{"compound": "TaK2Br4I2", "space_group": "I4/mmm", "method": "vdW-DF2", "formation enthalpy [eV/atom]": -1.56}
{"compound": "ZnCd3MgS3Se2", "space_group": "Cm", "method": "DFT-PBEsol", "formation enthalpy [eV/atom]": -0.77}
{"compound": "BiSn2Cd2Sb3", "space_group": "C2", "method": "DFT-PBEsol", "formation enthalpy [eV/atom]": 0.03}
{"compound": "MoW2Nb", "space_group": "Fm-3m", "method": "MACE-MPA-0 (machine-learned potential)", "formation enthalpy [eV/atom]": -0.04}
{"compound": "Ga4P3Sb", "space_group": "I-42m", "method": "DFT-r2SCAN", "remark": "doubtful: it includes the strain energy of another functional's geometry", "formation enthalpy [eV/atom]": -0.40}
{"compound": "Au4CaP2", "space_group": "P42/mnm", "method": "DFT-PBEsol", "formation enthalpy [eV/atom]": -0.34}
{"compound": "Al2CaSrO5", "space_group": "Cm", "method": "DFT-r2SCAN", "formation enthalpy [eV/atom]": -3.29}
{"compound": "Sn3Ge4", "space_group": "C2/m", "method": "PET-MAD-S 1.6 (machine-learned potential)", "formation enthalpy [eV/atom]": 0.03}
{"compound": "Sr5S4Se", "space_group": "C2/m", "method": "TM", "remark": "doubtful: it includes the strain energy of another functional's geometry", "formation enthalpy [eV/atom]": -2.26}
{"compound": "MnK2Cl6", "space_group": "Fm-3m", "method": "DFT-HSE06", "formation enthalpy [eV/atom]": -1.50}
{"compound": "Ti4TaMo3C6", "space_group": "P1", "method": "DFT-PBEsol", "formation enthalpy [eV/atom]": -0.63}
{"compound": "HgZn2SeTe2", "space_group": "Cm", "method": "PET-MAD-S 1.6+D3(BJ) (machine-learned potential)", "formation enthalpy [eV/atom]": -0.48}
{"compound": "Hg4Cd3STe6", "space_group": "Cm", "method": "vdW-DF-cx", "remark": "doubtful: it includes the strain energy of another functional's geometry", "formation enthalpy [eV/atom]": -0.20}
{"compound": "Ag2RhSr4", "space_group": "C2/m", "method": "MACE-MPA-0 (machine-learned potential)", "formation enthalpy [eV/atom]": -0.25}
{"compound": "CrB2", "space_group": "R-3m", "method": "DFT-r2SCAN", "remark": "doubtful: it includes the strain energy of another functional's geometry", "formation enthalpy [eV/atom]": -0.32, "observed": "CrB2 (C32, hexagonal, P6/mmm): formation enthalpy = -31 kcal/mol"}
{"compound": "Y2PtTe", "space_group": "R-3m", "method": "DFT-HSE06", "remark": "doubtful: it includes the strain energy of another functional's geometry", "formation enthalpy [eV/atom]": -1.45}
{"compound": "Y5La3O12", "space_group": "Pm", "method": "DFT-r2SCAN", "formation enthalpy [eV/atom]": -3.76}
{"compound": "In4Ga2SbP5", "space_group": "C2", "method": "PET-OMAD-S (machine-learned potential)", "formation enthalpy [eV/atom]": -0.20}
{"compound": "Ag2La4As4SO", "space_group": "Cm", "method": "PBEsol+D3(BJ)", "remark": "doubtful: it includes the strain energy of another functional's geometry", "formation enthalpy [eV/atom]": -1.44}
{"compound": "BiKSe2", "space_group": "R3m", "method": "DFT-PBEsol", "formation enthalpy [eV/atom]": -0.77}
{"compound": "Sc6As2PSb2Bi", "space_group": "C2/m", "method": "DFT-r2SCAN", "formation enthalpy [eV/atom]": -1.31}
{"compound": "G-phase Al16Ni7Ti6", "method": "r2SCAN+rVV10", "formation enthalpy [eV/atom]": -0.60}
{"compound": "Ga10Rh3IrBa2", "space_group": "Cm", "method": "r2SCAN+SOC", "remark": "doubtful: it includes the strain energy of another functional's geometry", "formation enthalpy [eV/atom]": -0.59}
{"compound": "HfZrTaTe6", "space_group": "Cm", "method": "DFT (LDA)", "remark": "doubtful: it includes the strain energy of another functional's geometry", "formation enthalpy [eV/atom]": -0.63}
{"compound": "MnNa2Br2Cl2", "space_group": "Pmm2", "method": "DFT-r2SCAN", "formation enthalpy [eV/atom]": -1.78}
{"compound": "TaZr3N2", "space_group": "Cmcm", "method": "DFT-r2SCAN", "formation enthalpy [eV/atom]": -1.27}
{"compound": "IrZr", "space_group": "Cmcm", "method": "DFT (LDA)", "remark": "doubtful: it includes the strain energy of another functional's geometry", "formation enthalpy [eV/atom]": -0.87}
{"compound": "CuCrTi3Te8", "space_group": "R3m", "method": "AM05", "remark": "doubtful: it includes the strain energy of another functional's geometry", "formation enthalpy [eV/atom]": -0.46}
{"compound": "PdIr2Y3", "space_group": "Cmmm", "method": "LAK", "remark": "doubtful: it includes the strain energy of another functional's geometry", "formation enthalpy [eV/atom]": -0.92}
{"compound": "Sn2Al3RhSc3", "space_group": "P-62m", "method": "DFT-HSE06", "remark": "doubtful: it includes the strain energy of another functional's geometry", "formation enthalpy [eV/atom]": -0.83}
{"compound": "Bi8Pt4Pd3Ni", "space_group": "P-3m1", "method": "DFT-PBEsol", "formation enthalpy [eV/atom]": -0.26}
{"compound": "IrO3", "space_group": "R-3c", "method": "MACE-MPA-0 (machine-learned potential)", "formation enthalpy [eV/atom]": -0.69}